Relaxed structures from a DFT study of Co on Ge's site in Ge4Se3S (P-1)

They can include metastable forms and reference structures, such as a clean host or a free molecule. Learned potentials proposed many of the starting structures, and made any amorphous part.

A periodic cell (CoGe31S8Se24, charge -3), relaxed in DD-RSH-CAM:
64
Lattice="-11.7588 0.0165 -0.0215 3.5389 -2.9523 -10.8487 -3.7098 -11.5476 0.0072" pbc="T T T"
Ge -5.858 -13.483 -9.513
Ge -11.803 -13.383 -9.467
Ge -6.988 -7.714 -9.54
Ge -4.555 -4.84 -9.508
Se -8.421 -13.852 -9.355
Ge -9.414 -10.629 -9.374
Ge -1.034 -7.538 -9.428
Ge 1.322 -4.6 -9.419
Se -5.892 -10.906 -9.272
Ge -3.349 -10.58 -9.316
Se -7.072 -5.182 -9.271
Se -1.214 -4.976 -9.258
Se -9.47 -8.077 -9.192
Se -3.542 -8.012 -9.233
Se -2.489 -13.693 -8.98
Se -0.091 -10.961 -8.843
S -8.743 -11.037 -7.068
S -4.126 -5.154 -7.127
S -9.948 -5.087 -7.089
Se -6.513 -8.047 -7.05
Se -0.694 -7.777 -6.984
Se -7.506 -2.318 -7
Se -1.952 -2.154 -7.043
S -3.113 -10.752 -6.88
Ge -6.388 -10.611 -6.787
Ge -4.007 -7.552 -6.764
Ge -7.555 -4.814 -6.752
Ge -1.753 -4.658 -6.762
Ge -4.862 -1.928 -6.813
Ge -10.002 -7.469 -6.704
Ge -2.81 -13.009 -6.111
Ge -12.61 -10.734 -6.096
Co -8.689 -1.401 -4.789
Ge -10.117 -9.819 -4.2
Ge -2.019 -6.925 -4.232
Ge -11.214 -3.983 -4.228
Ge -6.935 -12.646 -4.137
Ge -4.395 -9.679 -4.147
Ge -7.918 -6.931 -4.135
Ge -5.5 -3.903 -4.118
Se -10.068 -12.31 -3.902
Se -11.263 -6.529 -3.865
S -8.885 -3.675 -3.936
Se -4.364 -12.226 -3.847
S -7.759 -9.341 -3.76
S -1.992 -9.312 -3.846
Se -5.408 -6.459 -3.812
S -3.119 -3.509 -3.789
Se -9.398 -0.711 -2.112
Se -10.725 -9.408 -1.71
Se -2.478 -6.417 -1.685
Se -11.82 -3.561 -1.725
Se -4.831 -9.341 -1.615
Se -8.367 -6.465 -1.638
Ge -8.569 -3.88 -1.592
Se -6.018 -3.562 -1.648
Se -3.528 -0.661 -1.627
Ge -13.231 -9.855 -1.472
Ge -7.356 -9.688 -1.378
Ge -2.588 -3.882 -1.431
Ge -6.093 -1.004 -1.419
Ge -0.001 -1.044 -1.365
Ge -10.849 -6.886 -1.349
Ge -4.95 -6.807 -1.311

A periodic cell (CoGe31S8Se24, charge -3, net moment 2 μB), relaxed in DD-RSH-CAM:
64
Lattice="-11.7588 0.0165 -0.0215 3.5389 -2.9523 -10.8487 -3.7098 -11.5476 0.0072" pbc="T T T"
Ge -6.996 -7.703 -9.55
Ge -5.853 -13.481 -9.528
Ge -11.843 -13.339 -9.504
Ge -1.039 -7.565 -9.454
Ge -4.553 -4.823 -9.519
Se -8.409 -13.837 -9.356
Ge -9.426 -10.612 -9.4
Ge -3.355 -10.58 -9.388
Ge 1.322 -4.611 -9.439
Se -5.895 -10.915 -9.271
Se -7.074 -5.17 -9.282
Se -1.205 -5 -9.253
Se -9.486 -8.061 -9.208
Se -3.547 -8.019 -9.242
Se -2.526 -13.685 -9.008
Se -0.128 -10.911 -8.895
S -8.753 -11.013 -7.076
S -4.139 -5.151 -7.121
S -9.953 -5.082 -7.091
Se -6.514 -8.03 -7.047
Se -0.683 -7.789 -6.983
Se -7.492 -2.322 -7.037
Se -1.968 -2.159 -7.031
S -3.141 -10.774 -6.899
Ge -6.402 -10.595 -6.773
Ge -4.015 -7.546 -6.755
Ge -7.564 -4.819 -6.763
Ge -4.854 -1.897 -6.793
Ge -9.976 -7.474 -6.704
Ge -1.769 -4.671 -6.744
Ge -2.905 -13.022 -6.171
Ge -0.928 -10.611 -6.139
Co -8.627 -1.425 -4.732
Ge -10.129 -9.771 -4.183
Ge -4.389 -9.7 -4.16
Ge -2.021 -6.933 -4.231
Ge -11.257 -3.997 -4.213
Ge -3.185 -1.128 -4.175
Ge -7.901 -6.927 -4.148
Ge -5.474 -3.914 -4.14
Se -10.019 -12.272 -3.873
Se -4.324 -12.254 -3.87
S -1.983 -9.347 -3.865
Se -11.27 -6.529 -3.862
S -8.911 -3.707 -3.896
S -7.774 -9.328 -3.759
Se -5.394 -6.471 -3.815
S -3.104 -3.54 -3.786
Se -9.366 -0.731 -1.993
Se -10.731 -9.395 -1.692
Se -2.459 -6.449 -1.67
Se -11.824 -3.58 -1.705
Se -5.998 -3.567 -1.65
Se -4.826 -9.349 -1.622
Se -8.354 -6.46 -1.63
Se -3.502 -0.665 -1.634
Ge -8.536 -3.894 -1.519
Ge -13.23 -9.851 -1.448
Ge -7.35 -9.686 -1.363
Ge -2.593 -3.908 -1.406
Ge -0.002 -1.065 -1.352
Ge -6.049 -1.021 -1.361
Ge -10.846 -6.868 -1.329
Ge -4.937 -6.823 -1.3

A periodic cell (CoGe31S8Se24, charge -2, net moment 1 μB), relaxed in DD-RSH-CAM:
64
Lattice="-11.7588 0.0165 -0.0215 3.5389 -2.9523 -10.8487 -3.7098 -11.5476 0.0072" pbc="T T T"
Ge -6.984 -7.689 -9.564
Ge -5.829 -13.472 -9.471
Ge -11.764 -13.419 -9.495
Ge -1.07 -7.609 -9.451
Ge -4.522 -4.807 -9.486
Ge -9.372 -10.591 -9.402
Ge -3.449 -10.538 -9.443
Ge 1.348 -4.707 -9.393
Se -8.37 -13.819 -9.27
Se -7.05 -5.152 -9.268
Se -5.958 -10.915 -9.243
Se -9.479 -8.049 -9.206
Se -3.583 -7.996 -9.209
Se -1.175 -5.065 -9.186
Se -2.464 -13.753 -8.994
Se -0.101 -10.952 -8.977
S -8.817 -10.973 -7.064
Se -6.547 -8.005 -7.052
S -9.924 -5.148 -7.071
S -4.1 -5.128 -7.093
S -3.1 -10.806 -7.02
Se -0.674 -7.96 -6.963
Se -7.492 -2.317 -7.023
Se -1.793 -2.181 -6.966
Ge -6.458 -10.555 -6.747
Ge -9.937 -7.543 -6.691
Ge -4.041 -7.532 -6.713
Ge -7.521 -4.836 -6.748
Ge -1.725 -4.707 -6.686
Ge -4.948 -1.852 -6.749
Ge -0.782 -10.637 -6.459
Ge -2.859 -13.117 -6.42
Co -8.688 -1.392 -4.839
Ge -10.168 -9.816 -4.154
Ge -11.203 -3.97 -4.193
Ge -6.871 -12.633 -4.132
Ge -4.379 -9.689 -4.107
Ge -7.933 -6.916 -4.116
Ge -2.039 -6.912 -4.148
Ge -5.47 -3.897 -4.105
Se -10.096 -12.295 -3.902
S -8.885 -3.67 -3.918
Se -4.344 -12.23 -3.836
S -7.806 -9.326 -3.77
S -2.007 -9.289 -3.783
Se -11.277 -6.516 -3.846
Se -5.409 -6.464 -3.828
S -3.085 -3.512 -3.788
Se -9.424 -0.679 -2.04
Se -10.739 -9.405 -1.673
Se -11.812 -3.566 -1.704
Se -4.867 -9.325 -1.598
Se -8.358 -6.458 -1.622
Se -2.485 -6.403 -1.635
Ge -8.545 -3.87 -1.576
Se -5.992 -3.559 -1.639
Se -3.541 -0.657 -1.622
Ge -13.255 -9.827 -1.43
Ge -7.392 -9.681 -1.396
Ge -2.586 -3.86 -1.432
Ge -6.09 -1.004 -1.426
Ge -0.032 -1.043 -1.351
Ge -10.848 -6.883 -1.343
Ge -4.974 -6.787 -1.327

A periodic cell (CoGe31S8Se24, charge -2, net moment 3 μB), relaxed in DD-RSH-CAM:
64
Lattice="-11.7588 0.0165 -0.0215 3.5389 -2.9523 -10.8487 -3.7098 -11.5476 0.0072" pbc="T T T"
Ge -6.986 -7.714 -9.552
Ge -5.865 -13.467 -9.503
Ge -11.796 -13.399 -9.523
Ge -4.548 -4.821 -9.505
Ge -9.401 -10.609 -9.384
Ge -3.41 -10.56 -9.394
Ge -1.047 -7.562 -9.44
Ge 1.329 -4.645 -9.413
Se -8.408 -13.832 -9.324
Se -7.065 -5.182 -9.284
Se -5.934 -10.898 -9.249
Se -9.477 -8.063 -9.205
Se -3.56 -8.008 -9.213
Se -1.205 -5.003 -9.241
Se -2.48 -13.709 -8.994
Se -0.115 -10.961 -8.922
S -8.778 -11.008 -7.065
S -9.936 -5.103 -7.09
S -4.129 -5.145 -7.111
Se -7.476 -2.344 -7.062
Se -6.539 -8.017 -7.045
Se -0.686 -7.806 -6.979
Se -1.931 -2.164 -7.021
S -3.098 -10.798 -6.947
Ge -6.434 -10.57 -6.757
Ge -7.533 -4.837 -6.774
Ge -4.876 -1.9 -6.791
Ge -9.981 -7.486 -6.711
Ge -4.035 -7.535 -6.735
Ge -1.755 -4.668 -6.745
Ge -2.843 -13.06 -6.304
Ge -0.837 -10.663 -6.311
Co -8.652 -1.403 -4.729
Ge -10.157 -9.769 -4.159
Ge -2.039 -6.932 -4.188
Ge -11.268 -3.984 -4.189
Ge -3.131 -1.127 -4.162
Ge -4.364 -9.715 -4.147
Ge -7.927 -6.916 -4.135
Ge -5.455 -3.926 -4.121
Se -10.041 -12.265 -3.872
Se -4.301 -12.261 -3.862
S -8.917 -3.693 -3.887
S -7.795 -9.32 -3.771
S -1.982 -9.324 -3.837
Se -11.28 -6.52 -3.847
Se -5.411 -6.479 -3.815
S -3.085 -3.534 -3.776
Se -9.398 -0.692 -1.983
Se -10.747 -9.381 -1.672
Se -11.819 -3.574 -1.688
Se -4.845 -9.343 -1.629
Se -8.363 -6.445 -1.63
Se -2.473 -6.443 -1.647
Se -5.995 -3.558 -1.649
Se -3.513 -0.662 -1.65
Ge -13.257 -9.811 -1.457
Ge -8.538 -3.876 -1.531
Ge -7.365 -9.687 -1.395
Ge -2.586 -3.903 -1.407
Ge -0.031 -1.051 -1.358
Ge -6.056 -1.016 -1.377
Ge -10.856 -6.858 -1.333
Ge -4.953 -6.817 -1.313

A periodic cell (CoGe31S8Se24, net moment 1 μB), relaxed in DD-RSH-CAM with forces of up to 0.11 eV/Å left:
64
Lattice="-11.7588 0.0165 -0.0215 3.5389 -2.9523 -10.8487 -3.7098 -11.5476 0.0072" pbc="T T T"
Ge -11.762 -13.416 -9.471
Ge -5.881 -13.434 -9.484
Ge -3.487 -10.543 -9.459
Ge -1.088 -7.673 -9.496
Ge -6.964 -7.63 -9.541
Ge -9.345 -10.573 -9.417
Ge -4.492 -4.804 -9.399
Ge 1.381 -4.797 -9.407
Se -8.379 -13.821 -9.171
Se -6.007 -10.901 -9.212
Se -9.466 -8.03 -9.224
Se -3.602 -8.012 -9.207
Se -7.021 -5.106 -9.211
Se -1.141 -5.142 -9.187
Se -2.486 -13.814 -9.108
Se -0.108 -10.907 -9.105
S -8.881 -10.898 -7.051
S -3.089 -10.87 -7.08
S -9.939 -5.158 -7.058
Se -6.551 -7.974 -7.031
Se -0.685 -8.019 -6.975
S -4.051 -5.142 -7.034
Se -7.597 -2.232 -6.952
Se -1.724 -2.208 -6.971
Ge -6.495 -10.515 -6.713
Ge -9.898 -7.573 -6.706
Ge -4.023 -7.551 -6.702
Ge -7.561 -4.792 -6.673
Ge -1.657 -4.77 -6.693
Ge -8.788 -13.303 -6.647
Ge -2.961 -13.254 -6.621
Ge -0.722 -10.54 -6.626
Co -8.681 -1.434 -4.671
Ge -10.164 -9.791 -4.183
Ge -11.216 -4.009 -4.219
Ge -4.447 -9.665 -4.08
Ge -7.929 -6.911 -4.101
Ge -2.077 -6.88 -4.114
Ge -5.469 -3.908 -4.08
Ge -6.93 -12.625 -4.041
Se -10.049 -12.289 -3.906
Se -4.389 -12.214 -3.871
Se -11.304 -6.543 -3.854
S -8.883 -3.751 -3.923
S -7.811 -9.333 -3.77
S -2.06 -9.27 -3.814
Se -5.41 -6.467 -3.809
S -3.1 -3.495 -3.766
Se -9.409 -0.69 -2.212
Se -10.777 -9.4 -1.693
Se -11.813 -3.56 -1.723
Se -4.889 -9.325 -1.575
Se -8.37 -6.462 -1.604
Se -2.485 -6.411 -1.622
Ge -8.565 -3.89 -1.573
Se -6.013 -3.563 -1.615
Se -3.553 -0.657 -1.552
Ge -13.279 -9.834 -1.539
Ge -0.022 -1.045 -1.459
Ge -7.42 -9.66 -1.39
Ge -10.871 -6.873 -1.358
Ge -2.584 -3.86 -1.415
Ge -6.111 -1.022 -1.419
Ge -4.99 -6.79 -1.303

A periodic cell (CoGe31S8Se24, net moment 3 μB), relaxed in DD-RSH-CAM:
64
Lattice="-11.7588 0.0165 -0.0215 3.5389 -2.9523 -10.8487 -3.7098 -11.5476 0.0072" pbc="T T T"
Ge -6.984 -7.618 -9.559
Ge -11.777 -13.405 -9.46
Ge -5.905 -13.406 -9.524
Ge -3.5 -10.515 -9.504
Ge -1.11 -7.663 -9.517
Ge -9.336 -10.558 -9.441
Ge -4.507 -4.769 -9.434
Ge 1.368 -4.812 -9.422
Se -8.401 -13.788 -9.181
Se -2.501 -13.816 -9.152
Se -6.011 -10.88 -9.224
Se -9.483 -8.021 -9.229
Se -3.615 -7.992 -9.218
Se -7.039 -5.082 -9.225
Se -1.151 -5.138 -9.198
Se -0.101 -10.899 -9.122
S -8.881 -10.885 -7.069
S -3.08 -10.876 -7.115
S -9.954 -5.166 -7.078
S -4.064 -5.125 -7.061
Se -6.559 -7.951 -7.039
Se -0.686 -8.003 -6.991
Se -1.729 -2.196 -7
Se -7.625 -2.218 -6.907
Ge -2.966 -13.254 -6.695
Ge -6.505 -10.492 -6.719
Ge -0.727 -10.516 -6.676
Ge -9.903 -7.574 -6.713
Ge -4.036 -7.529 -6.7
Ge -7.576 -4.795 -6.702
Ge -1.68 -4.749 -6.703
Ge -8.798 -13.281 -6.644
Co -8.646 -1.458 -4.379
Ge -10.198 -9.724 -4.154
Ge -11.318 -4.005 -4.171
Ge -4.393 -9.711 -4.075
Ge -7.917 -6.931 -4.137
Ge -2.068 -6.92 -4.116
Ge -5.431 -3.941 -4.132
Ge -3.105 -1.128 -4.145
Se -10.023 -12.24 -3.922
S -8.948 -3.761 -3.898
Se -4.305 -12.26 -3.825
S -7.83 -9.327 -3.785
S -2.015 -9.306 -3.77
Se -11.304 -6.53 -3.833
Se -5.399 -6.489 -3.839
S -3.063 -3.548 -3.781
Se -9.409 -0.706 -2.018
Se -10.751 -9.39 -1.659
Se -11.833 -3.583 -1.674
Se -5.991 -3.565 -1.663
Se -4.89 -9.336 -1.587
Se -8.359 -6.474 -1.632
Se -2.499 -6.434 -1.62
Se -3.528 -0.679 -1.639
Ge -13.259 -9.797 -1.462
Ge -8.532 -3.915 -1.514
Ge -7.408 -9.695 -1.406
Ge -2.608 -3.895 -1.412
Ge -0.068 -1.074 -1.36
Ge -6.055 -1.024 -1.411
Ge -10.855 -6.86 -1.323
Ge -4.997 -6.802 -1.326

A periodic cell (CoGe31S8Se24, charge -2, net moment 3 μB), relaxed in HSE06:
64
Lattice="-11.7588 0.0165 -0.0215 3.5389 -2.9523 -10.8487 -3.7098 -11.5476 0.0072" pbc="T T T"
Ge -6.984 -7.698 -9.547
Ge -4.509 -4.828 -9.459
Ge -5.815 -13.496 -9.445
Ge -11.77 -13.409 -9.448
Ge -9.406 -10.603 -9.377
Ge -3.422 -10.566 -9.39
Ge -1.039 -7.631 -9.399
Ge 1.362 -4.694 -9.364
Se -8.357 -13.846 -9.264
Se -5.941 -10.938 -9.242
Se -9.48 -8.061 -9.192
Se -3.562 -8.019 -9.213
Se -7.031 -5.173 -9.247
Se -1.155 -5.076 -9.191
Se -2.455 -13.742 -8.931
Se -0.12 -10.965 -8.879
S -8.803 -10.99 -7.069
Se -6.521 -8.032 -7.058
S -4.093 -5.157 -7.088
S -9.927 -5.148 -7.058
S -3.142 -10.801 -6.976
Se -7.48 -2.336 -6.999
Se -1.795 -2.202 -6.97
Se -0.672 -7.938 -6.935
Ge -6.44 -10.579 -6.764
Ge -4.933 -1.871 -6.756
Ge -4.016 -7.558 -6.736
Ge -9.95 -7.547 -6.69
Ge -7.523 -4.85 -6.737
Ge -1.705 -4.721 -6.71
Ge -2.806 -13.089 -6.363
Ge -0.843 -10.727 -6.34
Co -8.723 -1.365 -4.887
Ge -10.186 -9.8 -4.178
Ge -2.064 -6.892 -4.16
Ge -11.239 -3.974 -4.213
Ge -6.926 -12.625 -4.113
Ge -4.436 -9.669 -4.089
Ge -7.938 -6.908 -4.13
Ge -5.487 -3.9 -4.109
Se -10.122 -12.285 -3.951
S -8.91 -3.646 -3.974
Se -11.302 -6.516 -3.863
Se -4.399 -12.209 -3.837
S -7.823 -9.313 -3.782
S -2.048 -9.272 -3.81
Se -5.423 -6.455 -3.824
S -3.115 -3.501 -3.771
Se -9.43 -0.686 -2.179
Se -10.762 -9.397 -1.711
Se -8.39 -6.433 -1.65
Se -11.827 -3.556 -1.727
Se -6.032 -3.542 -1.664
Se -4.896 -9.315 -1.589
Se -2.506 -6.398 -1.645
Ge -8.578 -3.847 -1.628
Se -3.596 -0.634 -1.626
Ge -13.273 -9.846 -1.502
Ge -6.152 -0.99 -1.475
Ge -7.428 -9.661 -1.417
Ge -10.874 -6.871 -1.378
Ge -2.593 -3.862 -1.43
Ge -0.023 -1.035 -1.408
Ge -4.994 -6.784 -1.339

A periodic cell (CoGe31S8Se24, charge -1, net moment 2 μB), relaxed in DD-RSH-CAM with forces of up to 0.13 eV/Å left:
64
Lattice="-11.7588 0.0165 -0.0215 3.5389 -2.9523 -10.8487 -3.7098 -11.5476 0.0072" pbc="T T T"
Ge -6.969 -7.64 -9.567
Ge -11.751 -13.419 -9.501
Ge -5.847 -13.434 -9.497
Ge -3.491 -10.527 -9.486
Ge -1.088 -7.677 -9.494
Ge -9.344 -10.575 -9.423
Ge -4.483 -4.791 -9.427
Ge 1.389 -4.806 -9.402
Se -8.339 -13.81 -9.16
Se -6 -10.903 -9.22
Se -9.47 -8.036 -9.212
Se -3.599 -7.999 -9.207
Se -7.018 -5.114 -9.226
Se -1.132 -5.149 -9.168
Se -2.462 -13.822 -9.073
Se -0.103 -10.919 -9.08
S -8.865 -10.901 -7.054
S -3.097 -10.856 -7.1
S -9.929 -5.179 -7.057
Se -6.547 -7.975 -7.045
Se -0.679 -8.038 -6.964
S -4.044 -5.137 -7.049
Se -7.565 -2.261 -6.994
Se -1.685 -2.203 -6.966
Ge -6.486 -10.513 -6.712
Ge -9.887 -7.587 -6.686
Ge -4.026 -7.54 -6.69
Ge -7.543 -4.806 -6.694
Ge -1.656 -4.763 -6.669
Ge -8.774 -13.301 -6.625
Ge -2.93 -13.22 -6.595
Ge -0.741 -10.556 -6.612
Co -8.746 -1.409 -4.775
Ge -10.183 -9.8 -4.167
Ge -11.229 -4.005 -4.195
Ge -6.912 -12.613 -4.084
Ge -4.425 -9.682 -4.062
Ge -7.935 -6.914 -4.109
Ge -2.074 -6.904 -4.106
Ge -5.479 -3.894 -4.097
Se -10.106 -12.284 -3.933
S -8.906 -3.728 -3.931
Se -4.387 -12.215 -3.816
S -7.818 -9.327 -3.779
S -2.046 -9.279 -3.768
Se -11.304 -6.542 -3.848
Se -5.414 -6.458 -3.83
S -3.107 -3.496 -3.772
Se -9.438 -0.695 -2.147
Se -10.752 -9.418 -1.681
Se -11.827 -3.57 -1.71
Se -4.9 -9.313 -1.568
Se -8.373 -6.461 -1.621
Se -2.506 -6.397 -1.619
Ge -8.572 -3.87 -1.582
Se -6.019 -3.555 -1.636
Se -3.586 -0.649 -1.596
Ge -13.266 -9.851 -1.47
Ge -7.429 -9.663 -1.401
Ge -2.594 -3.853 -1.427
Ge -0.035 -1.051 -1.378
Ge -6.14 -1.002 -1.446
Ge -10.864 -6.893 -1.348
Ge -5.004 -6.779 -1.326

A periodic cell (CoGe31S8Se24, charge -1, net moment 4 μB), relaxed in DD-RSH-CAM:
64
Lattice="-11.7588 0.0165 -0.0215 3.5389 -2.9523 -10.8487 -3.7098 -11.5476 0.0072" pbc="T T T"
Ge -6.985 -7.659 -9.555
Ge -11.758 -13.423 -9.525
Ge -5.867 -13.44 -9.487
Ge -3.461 -10.546 -9.463
Ge -1.081 -7.644 -9.473
Ge -4.53 -4.796 -9.462
Ge -9.357 -10.582 -9.428
Ge 1.352 -4.761 -9.43
Se -8.386 -13.808 -9.231
Se -5.974 -10.895 -9.221
Se -9.479 -8.041 -9.218
Se -3.592 -8.014 -9.208
Se -7.055 -5.124 -9.244
Se -1.174 -5.104 -9.21
Se -2.475 -13.788 -9.102
Se -0.1 -10.943 -9.067
S -8.849 -10.933 -7.068
S -3.047 -10.882 -7.06
S -9.954 -5.143 -7.087
S -4.084 -5.135 -7.081
Se -6.559 -7.984 -7.041
Se -0.688 -7.968 -6.967
Se -7.571 -2.258 -6.999
Se -1.773 -2.194 -6.984
Ge -8.735 -13.348 -6.709
Ge -6.485 -10.526 -6.721
Ge -9.937 -7.543 -6.709
Ge -4.042 -7.535 -6.711
Ge -7.563 -4.799 -6.728
Ge -1.7 -4.731 -6.714
Ge -2.897 -13.223 -6.564
Ge -0.731 -10.599 -6.552
Co -8.781 -1.325 -4.526
Ge -10.185 -9.756 -4.154
Ge -11.294 -3.988 -4.178
Ge -4.382 -9.715 -4.114
Ge -7.925 -6.92 -4.132
Ge -2.058 -6.923 -4.144
Ge -5.454 -3.927 -4.118
Ge -3.135 -1.124 -4.143
Se -10.082 -12.257 -3.901
S -8.947 -3.678 -3.895
Se -4.315 -12.258 -3.843
S -7.823 -9.325 -3.776
S -2.007 -9.31 -3.805
Se -11.294 -6.519 -3.845
Se -5.409 -6.481 -3.825
S -3.084 -3.537 -3.779
Se -9.418 -0.686 -1.961
Se -10.755 -9.38 -1.665
Se -11.841 -3.574 -1.683
Se -6.01 -3.557 -1.651
Se -4.879 -9.344 -1.613
Se -8.368 -6.446 -1.634
Se -2.491 -6.435 -1.63
Se -3.535 -0.663 -1.638
Ge -13.27 -9.785 -1.461
Ge -8.552 -3.879 -1.532
Ge -7.4 -9.684 -1.396
Ge -2.608 -3.896 -1.412
Ge -0.074 -1.057 -1.363
Ge -6.072 -1.016 -1.401
Ge -10.858 -6.856 -1.333
Ge -4.979 -6.814 -1.317

A periodic cell (CoGe31S8Se24, charge -2, net moment 3 μB), relaxed in DD-RSH-CAM:
64
Lattice="-11.7588 0.0165 -0.0215 3.5389 -2.9523 -10.8487 -3.7098 -11.5476 0.0072" pbc="T T T"
Ge -5.865 -13.465 -9.512
Ge -11.762 -13.416 -9.466
Ge -7.004 -7.721 -9.547
Ge -4.554 -4.831 -9.514
Ge -9.404 -10.615 -9.369
Ge -3.406 -10.556 -9.395
Ge -1.066 -7.549 -9.436
Ge 1.317 -4.634 -9.414
Se -8.411 -13.839 -9.335
Se -5.934 -10.898 -9.271
Se -7.074 -5.18 -9.291
Se -1.217 -4.988 -9.254
Se -9.492 -8.072 -9.195
Se -3.579 -8.002 -9.23
Se -2.473 -13.7 -9.006
Se -0.103 -10.979 -8.883
S -8.774 -11.021 -7.061
Se -6.543 -8.032 -7.052
S -9.953 -5.09 -7.097
S -4.135 -5.141 -7.124
Se -0.708 -7.797 -6.988
Se -7.495 -2.337 -7.019
Se -1.921 -2.163 -7.039
S -3.105 -10.799 -6.95
Ge -6.424 -10.593 -6.777
Ge -4.037 -7.537 -6.751
Ge -7.542 -4.832 -6.782
Ge -1.757 -4.68 -6.762
Ge -4.878 -1.92 -6.808
Ge -10.009 -7.47 -6.712
Ge -2.82 -13.077 -6.342
Ge -12.599 -10.693 -6.294
Co -8.781 -1.313 -4.476
Ge -10.168 -9.753 -4.186
Ge -7.932 -6.927 -4.157
Ge -2.05 -6.939 -4.195
Ge -11.308 -3.993 -4.209
Ge -3.123 -1.146 -4.177
Ge -4.388 -9.713 -4.144
Ge -5.461 -3.925 -4.14
Se -10.062 -12.259 -3.918
S -8.948 -3.682 -3.918
Se -4.303 -12.261 -3.847
S -7.805 -9.334 -3.78
S -2.001 -9.332 -3.828
Se -11.29 -6.525 -3.848
Se -5.416 -6.476 -3.825
S -3.084 -3.553 -3.783
Se -9.413 -0.69 -1.934
Se -10.75 -9.387 -1.685
Se -8.375 -6.452 -1.653
Se -2.492 -6.44 -1.658
Se -11.829 -3.583 -1.696
Se -6.011 -3.563 -1.67
Se -3.523 -0.666 -1.664
Se -4.864 -9.35 -1.628
Ge -8.557 -3.887 -1.552
Ge -13.262 -9.78 -1.45
Ge -7.382 -9.689 -1.406
Ge -2.597 -3.904 -1.408
Ge -6.064 -1.016 -1.415
Ge -10.866 -6.865 -1.331
Ge -4.974 -6.82 -1.32
Ge -0.072 -1.069 -1.342
